DFT results

bismuth(I) bromide (BiBr) [C2/m] | HSE | computed smallest valence-to-conduction band separation at the same k-point: 1.15 eV
K2Pb2Nb4O13 [Amm2] | HSE | computed smallest valence-to-conduction band separation at the same k-point: 3.89 eV | computed energy gap including spin-orbit interaction: 3.18 eV
mercury(I) molybdate (Hg2MoO4) [C2/c] | HSE | computed smallest valence-to-conduction band separation at the same k-point: 3.25 eV
Cs2RbLuF6 [Fm-3m] | HSE | computed smallest valence-to-conduction band separation at the same k-point: 8.22 eV
Cd7Te6Br2 [P-4m2] | HSE | computed smallest valence-to-conduction band separation at the same k-point: 1.64 eV
YP2O6F [I-42d] | r²SCAN | computed smallest valence-to-conduction band separation at the same k-point: 6.70 eV
Ca3Bi2Ge3O12 [Ia-3d] | HSE | computed smallest valence-to-conduction band separation at the same k-point: 4.09 eV
Ba2PdWO6 [I4/m] | r²SCAN | computed smallest valence-to-conduction band separation at the same k-point: 0.85 eV